crystal  symmetry  system  functional  CBM effective mass [m_e]  measured
monoclinic Ti3SnO8  P2  -  r2SCAN  1.71  -
triclinic CdIn3AsTe4  P1  -  HSE06 with spin-orbit coupling where it matters, over all directions  0.11  -
orthorhombic Zn3WN4  Pmn2_1  -  r²SCAN, without spin-orbit coupling, over all directions  1.15  -
monoclinic Ba(N3)Cl  P2_1/m  -  r²SCAN, without spin-orbit coupling, over all directions  1.04  -
orthorhombic Ga2AlN3  Cmc2_1  -  r2SCAN  0.25  -
rock-salt lead selenide  -  carriers: electrons  HSE06 with spin-orbit coupling where it matters, over all directions  0.07  electron mass 0.07 m_e (300 K)
trigonal cadmium metaarsenate (CdAs2O6)  P-31m  -  r²SCAN, without spin-orbit coupling, over all directions  0.29  -
tetragonal Zn2GeS4  I-42m  -  HSE06 with spin-orbit coupling where it matters, over all directions  0.33  -
monoclinic InAlTe3  Cc  -  r2SCAN  0.30  -
Bi2Sb2Te3Se3  R3m  -  HSE06 with spin-orbit coupling where it matters  0.21  -
monoclinic BiSb3F20  C2  -  HSE06 with spin-orbit coupling where it matters, over all directions  2.73  -
cubic OsAs12O20  I23  -  r²SCAN, without spin-orbit coupling, over all directions  3.13  -